Computed values

crystal; space group; system; method; remark; calculated smallest direct gap [eV]
trigonal In4Te2SeS; P3m1, No. 156; +4.5% shear strain between [0001] and [1-100]; PBE+D3(BJ); doubtful: the gap is so narrow that the bands may be crossed or inverted; 0.204